Calculated properties

We ran DFT (r2SCAN) on AlWTa2 [P4/mmm] and found that its computed band gap is 0.00 eV.
We ran DFT (LDA) on a 2D form of CuFeO [P4/nmm] (2 ML) (remark: not the ground state) and found that its computed band gap is 0.00 eV.
When the (100) surface of AlBP2 [Pmn21] (15.5 Å film) is calculated with DFT-PBEsol, the computed band gap is 1.08 eV.
When the (010) surface plane of NiB (nickel monoboride) [Pnma] (8.9 Å thin film) is calculated with DFT (r2SCAN), the computed band gap is 0.00 eV. Measurements on bulk NiB (Cmcm) find a band gap of 0 eV (metallic, no gap).
We ran DFT-PBEsol on the (010) Al6Ni5Ru surface [Cmmm] (6.1 Å thin film) and found that its computed band gap is 0.00 eV.
We ran optB88-vdW on RhRu5 [P-6m2] and found that its computed band gap is 0.00 eV.
When the (10-10) surface of Sc2Au3In [P-3m1] (8.2 Å film) is calculated with DFT-PBEsol, the computed band gap is 0.00 eV.
We ran DFT (LDA) on a 2D form of V2MgCl6 [C2/m] (2 ML) (remark: not the ground state) and found that its computed band gap is 0.98 eV.
When Zn2Cd3Se2Te3 [Imm2] is calculated with hybrid DFT (HSE06), the computed band gap is 1.45 eV.
When the (100) AgYS2 surface [C2] (16.6 Å thin film) is calculated with r2SCAN+D3(BJ)-ATM, the computed band gap is 1.80 eV.
We ran hybrid DFT (HSE06) on the (100) Sr2TeH2 surface [I4/mmm] (8.2 Å thin film) and found that its computed band gap is 1.25 eV.
When RhAl3S6 [R-3] is calculated with hybrid DFT (HSE06), the computed band gap is 2.03 eV.
When the (100) surface of BeZn4S5 [I-4m2] (5.6 Å film) is calculated with hybrid DFT (HSE06), the computed band gap is 3.04 eV.
When the (11-20) InZr6C surface [R-3] (12.8 Å thin film) is calculated with hybrid DFT (HSE06), the computed band gap is 0.00 eV.
We ran hybrid DFT (HSE06) on the (110) surface of Cd2OTe [I-42d] (4.1 Å film) and found that its computed band gap is 2.85 eV.
We ran HSE12s on the (11-20) surface of Pt2PdTe6 [P-31m] (10.5 Å film) and found that its computed band gap is 0.00 eV.
We ran DFT-PBEsol on LiAgBa2Te2F2 [P-4m2] and found that its computed band gap is 1.96 eV.
When the (001) Zr4YN4 surface [I4/m] (9.1 Å thin film) is calculated with DFT (LDA), the computed band gap is 0.00 eV.
When Al3BAs2P2 [Cm] is calculated with DSH, the computed band gap is 1.80 eV.
We ran hybrid DFT (HSE06) on the (110) surface of WPd4Au [Pmmm] (4.5 Å film) and found that its computed band gap is 0.00 eV.
When Ga4InAs5 [I-4m2] is calculated with r2SCAN+rVV10, the computed band gap is 0.71 eV. In the lab, Ga0.8In0.2As (alloy, F-43m) shows a band gap of 1.13 eV (film, 300 K, direct; epitaxial single crystal on (100) GaAs, n = 1e17-1e18 cm-3, electroreflectance).
We ran rVV10 on TaW4S8Se2 [Cm] and found that its computed band gap is 0.00 eV.
We ran DFT (r2SCAN) on Ti2Zr2HfN5 [I4mm] and found that its computed band gap is 0.00 eV.
When Cu2Au3Pd3 [Immm] is calculated with HSE12, the computed band gap is 0.00 eV.